DFT results

Q: What does r2SCAN meta-GGA give for Au replacing Ir (Au(Ir)) in Zr5Ir3 in P63/mcm (8.33% Au doping)?
A: The electronic DOS in a window of about ±0.4 eV centered on the Fermi energy is 0.834 states/eV per atom.

Q: What does LAK give for Mg4NbPd5 in P4/mmm?
A: The electronic DOS in a window of about ±0.4 eV centered on the Fermi energy is 0.382 states/eV per atom.

Task: estimate the DFT (PBEsol) result for Co12Cu3Pd in P-6m2.
Answer: electronic DOS in a window of about ±0.4 eV centered on the Fermi energy 0.972 states/eV per atom, spin polarisation near the Fermi level -52.22 %, max. atomic spin moment ms 1.562 Bohr magnetons and mixing energy relative to Co3Cu and Co3Pd in the P-6m2 structure -11.58 meV atom⁻¹

Task: estimate the vdW-DF2 result for a neutral H interstitial in SrW4O12 in Im-3m (34-atom cell) (remark: doubtful: the cell's symmetry or starting geometry may have kept it from a lower structure).
Answer: electronic DOS in a window of about ±0.4 eV centered on the Fermi energy 0.210 states/eV per atom

Task: estimate the r2SCAN+rVV10 result for a neutral Te vacancy (V(Te)) (next to 3 Ni and 1 Ti) in TiNi2Te3 in P21/m (24-site supercell).
Answer: electronic DOS in a window of about ±0.4 eV centered on the Fermi energy 0.745 states/eV per atom

Task: estimate the BEEF-vdW result for Ta4Mn5NbNi2 in C2/m.
Answer: electronic DOS in a window of about ±0.4 eV centered on the Fermi energy 1.078 states/eV per atom

Q: What does r2SCAN+SOC give for Ti2Ta5Nb in I4/mmm?
A: The electronic DOS in a window of about ±0.4 eV centered on the Fermi energy is 1.438 states/eV per atom.

Q: What does OFR2 give for Ni4Pd2InSn in Amm2?
A: The electronic DOS in a window of about ±0.4 eV centered on the Fermi energy is 1.033 states/eV per atom.

Task: estimate the r2SCAN meta-GGA result for Sr2Ca3LaTe6 in C2/m.
Answer: electronic DOS in a window of about ±0.4 eV centered on the Fermi energy 0.295 states/eV per atom

Task: estimate the HSEsol result for Y6As2Sb3Bi in P-1.
Answer: electronic DOS in a window of about ±0.4 eV centered on the Fermi energy 0.093 states/eV per atom

Q: What does r2SCAN meta-GGA give for the neutral B interstitial (B(i)) in Hf3C2Si in P63/mmc (36-site supercell)?
A: The electronic DOS in a window of about ±0.4 eV centered on the Fermi energy is 0.252 states/eV per atom.

Task: estimate the r2SCAN+D3(BJ) result for Al replacing Ta (Al(Ta)) in TaS2 in R-3m (1-in-8 replacement).
Answer: electronic DOS in a window of about ±0.4 eV centered on the Fermi energy 0.369 states/eV per atom

Q: What does BEEF-vdW give for the neutral H interstitial (H(i)) in BaGa3Al4 in P4/mmm (32-site supercell)?
A: The electronic DOS in a window of about ±0.4 eV centered on the Fermi energy is 0.247 states/eV per atom.

Task: estimate the HSE06 hybrid DFT result for a neutral Hf vacancy (V(Hf)) in HfRhSi in Pnma (24-site supercell).
Answer: electronic DOS in a window of about ±0.4 eV centered on the Fermi energy 0.430 states/eV per atom

Task: estimate the rVV10 result for TaMo3Se4Te4 in P1 (remark: doubtful: it relaxed to a cell whose proportions differ from the given one's by over 8%).
Answer: electronic DOS in a window of about ±0.4 eV centered on the Fermi energy 0.378 states/eV per atom

Task: estimate the r2SCAN meta-GGA result for Lu substituting for La in La2NiCuGe2 in P-6m2 (1 in 8).
Answer: electronic DOS in a window of about ±0.4 eV centered on the Fermi energy 0.625 states/eV per atom

Q: What does DFT (PBEsol) give for a neutral Co-on-Ni antisite in Ir2RhCo4Ni in P4/mmm (32-atom cell)?
A: The electronic DOS in a window of about ±0.4 eV centered on the Fermi energy is 1.545 states/eV per atom, the spin polarisation near the Fermi level is -5.62 %, the total magnetization of the cell is 19.39 Bohr magnetons and the max. atomic spin moment ms is 1.199 Bohr magnetons.

Q: What does r2SCAN+rVV10 give for TiCu2Al in P2/m?
A: The electronic DOS in a window of about ±0.4 eV centered on the Fermi energy is 0.787 states/eV per atom.

Task: estimate the r2SCAN+rVV10 result for Cd replacing Zn (Cd(Zn)) in ZnNiGaO4 in Imma (1-in-4 replacement).
Answer: electronic DOS in a window of about ±0.4 eV centered on the Fermi energy 0.175 states/eV per atom, spin polarisation near the Fermi level 99.86 %, total magnetization of the cell 4 Bohr magnetons and max. atomic spin moment ms 0.922 Bohr magnetons

Task: estimate the r2SCAN meta-GGA result for Sn replacing Ga (Sn(Ga)) in Mn2ZnGa in P4/mmm (1-in-8 replacement).
Answer: electronic DOS in a window of about ±0.4 eV centered on the Fermi energy 0.576 states/eV per atom, spin polarisation near the Fermi level -35.07 %, total magnetization of the cell 55.45 Bohr magnetons and max. atomic spin moment ms 3.647 Bohr magnetons

Q: What does HSE06 hybrid DFT give for Co replacing Ga (Co(Ga)) in MAX-phase Ti2GaC (1-in-8 replacement)?
A: The electronic DOS in a window of about ±0.4 eV centered on the Fermi energy is 0.321 states/eV per atom, the spin polarisation near the Fermi level is 3.69 %, the total magnetization of the cell is 2.634 Bohr magnetons and the max. atomic spin moment ms is 2.480 Bohr magnetons.

Task: estimate the DFT (PBEsol) result for NbPd9Ag2 in P4/mmm.
Answer: electronic DOS in a window of about ±0.4 eV centered on the Fermi energy 0.836 states/eV per atom

Q: What does r2SCAN meta-GGA give for a substitutional Sc atom (Sc(Co)) in β-Co (1-in-27 replacement)?
A: The electronic DOS in a window of about ±0.4 eV centered on the Fermi energy is 0.741 states/eV per atom, the spin polarisation near the Fermi level is -64.82 % and the max. atomic spin moment ms is 1.960 Bohr magnetons.

Task: estimate the DFT (PBEsol) result for Al replacing As (Al(As)) in Cu3AsTe4 in Pmn21 (1-in-4 replacement).
Answer: electronic DOS in a window of about ±0.4 eV centered on the Fermi energy 0.427 states/eV per atom

Task: estimate the r2SCAN+rVV10 result for TiMn2 in Fd-3m (remark: doubtful).
Answer: electronic DOS in a window of about ±0.4 eV centered on the Fermi energy 0.745 states/eV per atom, spin polarisation near the Fermi level 51.64 % and max. atomic spin moment ms 1.729 Bohr magnetons

Q: What does HSE06 hybrid DFT give for Ta replacing Bi (Ta(Bi)) in anti-ThCr2Si2-type La2BiO2 (1-in-5 replacement)?
A: The electronic DOS in a window of about ±0.4 eV centered on the Fermi energy is 0.348 states/eV per atom.

Task: estimate the DFT (PBEsol) result for Cu substituting for Ge in Hf2Ge in I4/mcm (1 in 8).
Answer: electronic DOS in a window of about ±0.4 eV centered on the Fermi energy 0.641 states/eV per atom

Q: What does rev-vdW-DF2 give for Cu4Al3 in R-3?
A: The electronic DOS in a window of about ±0.4 eV centered on the Fermi energy is 0.197 states/eV per atom.

Task: estimate the r2SCAN meta-GGA result for a neutral Pt vacancy (V(Pt)) (site 4 of 4) in Mn3Pt5 in P2/m (32-site supercell).
Answer: electronic DOS in a window of about ±0.4 eV centered on the Fermi energy 0.503 states/eV per atom, total magnetization of the cell 0.016 Bohr magnetons and max. atomic spin moment ms 4.182 Bohr magnetons

Task: estimate the HSE06 hybrid DFT result for In replacing Ir (In(Ir)) in Hf3Ir2CuAl3 in P31m (1-in-6 replacement).
Answer: electronic DOS in a window of about ±0.4 eV centered on the Fermi energy 0.257 states/eV per atom

Q: What does DFT (PBEsol) give for Ti6ZnBi in P-6m2?
A: The electronic DOS in a window of about ±0.4 eV centered on the Fermi energy is 1.204 states/eV per atom.

Task: estimate the r2SCAN+SOC result for Zn substituting for Ru in CsCl-type RuSi in Pm-3m (1 in 16).
Answer: electronic DOS in a window of about ±0.4 eV centered on the Fermi energy 0.201 states/eV per atom